Relaxed structures from a DFT study of one Ne atom on free-standing graphene with a single C vacancy

They can include metastable forms, forms that only their symmetry keeps from distorting, and reference structures, such as a clean host or a free molecule. Many lattices were held, and may come from another functional. Learned potentials proposed many of the starting structures, and made any amorphous part.

A sheet (71 C and 1 Ne atoms, net moment 2 μB), relaxed in r2SCAN+rVV10:
72
Lattice="14.7365 0 0 -7.3683 12.7622 0 0 0 14" pbc="T T F"
C 4.921 0.02 5.536
C 7.366 0.005 5.537
C 2.467 0.058 5.535
C 0.16 1.285 5.534
C 4.954 1.436 5.536
C 7.393 1.424 5.537
C 9.844 1.409 5.536
C 12.31 1.38 5.533
C 2.537 1.464 5.535
C -1.129 1.988 5.535
C 1.284 2.107 5.535
C 6.174 2.142 5.536
C 8.624 2.13 5.536
C 11.091 2.107 5.535
C 3.738 2.158 5.536
C -1.171 3.459 5.537
C 1.255 3.53 5.537
C 11.083 3.529 5.537
C 3.721 3.571 5.537
C 6.172 3.563 5.537
C 8.625 3.552 5.537
C -2.413 4.207 5.537
C 0.023 4.218 5.537
C 2.478 4.252 5.537
C 4.942 4.276 5.537
C 7.397 4.271 5.537
C 9.854 4.256 5.537
C -2.439 5.647 5.538
C 0.004 5.649 5.538
C 2.462 5.665 5.537
C 4.93 5.69 5.537
C 7.389 5.692 5.537
C 9.841 5.681 5.538
C -3.673 6.387 5.538
C -1.223 6.367 5.538
C 1.225 6.365 5.538
C 3.687 6.377 5.537
C 6.157 6.403 5.537
C 8.613 6.406 5.538
C -3.697 7.825 5.538
C -1.239 7.793 5.538
C 1.214 7.784 5.538
C 3.671 7.789 5.537
C 6.143 7.82 5.536
C 8.598 7.833 5.537
C -2.466 8.519 5.538
C -0.014 8.5 5.538
C 2.437 8.493 5.537
C 4.895 8.496 5.535
C -4.931 8.569 5.537
C 7.37 8.551 5.536
C -2.474 9.94 5.538
C -0.02 9.92 5.537
C 2.426 9.908 5.535
C 4.869 9.902 5.533
C -4.958 10.018 5.537
C 7.35 9.97 5.533
C -1.243 10.64 5.537
C 1.206 10.626 5.536
C 3.649 10.615 5.533
C 6.092 10.616 5.529
C -3.704 10.672 5.537
C -6.212 10.79 5.534
C 1.213 12.047 5.536
C 3.642 12.027 5.532
C 6.006 11.975 5.523
C -3.683 12.083 5.536
C -1.231 12.061 5.537
C -6.175 12.257 5.533
C 4.872 12.729 5.529
C 2.437 12.753 5.535
Ne 7.031 12.465 8.477

A sheet (71 C and 1 Ne atoms, net moment 2 μB), relaxed in r2SCAN+rVV10:
72
Lattice="14.7365 0 0 -7.3683 12.7622 0 0 0 14" pbc="T T F"
C 6.089 10.614 5.546
C 6.003 11.973 5.538
C 4.87 12.727 5.546
C 4.918 0.018 5.56
C 7.363 0.003 5.559
C 2.463 0.056 5.555
C 0.156 1.286 5.551
C 4.95 1.434 5.561
C 7.39 1.423 5.56
C 9.841 1.408 5.556
C 12.307 1.379 5.551
C 2.534 1.463 5.557
C -1.132 1.987 5.553
C 1.281 2.107 5.555
C 6.171 2.14 5.561
C 8.621 2.128 5.558
C 11.088 2.106 5.555
C 3.734 2.156 5.56
C -1.174 3.458 5.556
C 1.252 3.53 5.558
C 11.08 3.528 5.556
C 3.718 3.57 5.561
C 6.168 3.561 5.561
C 8.622 3.551 5.559
C -2.416 4.206 5.556
C 0.02 4.217 5.558
C 2.475 4.25 5.56
C 4.939 4.274 5.561
C 7.394 4.269 5.56
C 9.851 4.254 5.558
C -2.442 5.646 5.557
C 0.001 5.648 5.559
C 2.459 5.664 5.56
C 4.927 5.688 5.56
C 7.386 5.691 5.559
C 9.838 5.679 5.558
C -3.676 6.386 5.557
C -1.226 6.366 5.558
C 1.222 6.364 5.559
C 3.684 6.376 5.56
C 6.154 6.402 5.558
C 8.61 6.404 5.558
C -3.7 7.824 5.557
C -1.242 7.791 5.558
C 1.211 7.783 5.559
C 3.668 7.787 5.557
C 6.14 7.818 5.556
C 8.595 7.831 5.556
C -2.469 8.518 5.558
C -0.017 8.499 5.558
C 2.435 8.492 5.557
C 4.892 8.494 5.555
C 7.367 8.549 5.555
C -4.934 8.567 5.556
C -2.477 9.939 5.558
C -0.022 9.919 5.558
C 2.423 9.907 5.556
C 4.866 9.9 5.551
C -4.961 10.016 5.556
C 7.347 9.968 5.551
C -1.246 10.639 5.559
C 1.203 10.625 5.557
C 3.646 10.613 5.552
C -3.707 10.671 5.557
C -6.215 10.788 5.553
C 1.21 12.045 5.557
C 3.64 12.026 5.551
C -3.686 12.082 5.558
C -1.234 12.06 5.559
C -6.179 12.255 5.552
C 2.435 12.751 5.555
Ne 7.041 12.658 8.462

A sheet (71 C and 1 Ne atoms, net moment 2 μB), relaxed in r2SCAN+rVV10:
72
Lattice="14.7365 0 0 -7.3683 12.7622 0 0 0 14" pbc="T T F"
Ne 7.078 12.659 5.514
C 4.916 0.017 8.463
C 7.361 0.002 8.464
C 2.462 0.055 8.465
C 0.154 1.283 8.469
C 4.948 1.433 8.462
C 7.388 1.421 8.463
C 9.839 1.407 8.468
C 12.305 1.377 8.473
C 2.532 1.462 8.463
C -1.134 1.985 8.47
C 1.278 2.105 8.465
C 6.169 2.139 8.462
C 8.619 2.127 8.465
C 11.086 2.104 8.469
C 3.732 2.155 8.462
C -1.176 3.457 8.468
C 1.25 3.528 8.464
C 8.619 3.549 8.465
C 11.078 3.527 8.467
C 3.715 3.569 8.462
C 6.166 3.56 8.462
C -2.419 4.204 8.467
C 0.017 4.216 8.466
C 2.473 4.249 8.463
C 4.937 4.273 8.462
C 7.392 4.268 8.464
C 9.849 4.253 8.466
C -2.444 5.644 8.466
C -0.002 5.647 8.465
C 2.457 5.663 8.463
C 4.925 5.687 8.463
C 7.383 5.69 8.465
C 9.835 5.678 8.466
C -3.678 6.385 8.466
C -1.228 6.364 8.466
C 1.22 6.362 8.464
C 3.682 6.374 8.464
C 6.152 6.401 8.465
C 8.607 6.403 8.466
C -3.702 7.823 8.466
C -1.244 7.79 8.465
C 1.208 7.782 8.465
C 3.666 7.786 8.465
C 6.138 7.817 8.467
C 8.593 7.83 8.467
C -2.471 8.517 8.465
C -0.02 8.497 8.465
C 2.432 8.49 8.466
C 4.89 8.493 8.468
C 7.365 8.548 8.469
C -4.937 8.566 8.467
C -2.479 9.937 8.465
C -0.025 9.918 8.465
C 2.421 9.906 8.467
C 4.864 9.899 8.472
C -4.963 10.015 8.467
C 7.345 9.967 8.473
C -1.248 10.638 8.464
C 1.201 10.623 8.466
C 3.644 10.612 8.471
C 6.087 10.613 8.478
C -3.709 10.67 8.465
C -6.217 10.787 8.47
C 1.208 12.044 8.466
C 3.637 12.025 8.472
C 6 11.972 8.486
C -3.688 12.08 8.464
C -1.236 12.058 8.463
C -6.18 12.254 8.47
C 4.867 12.726 8.478
C 2.432 12.75 8.468
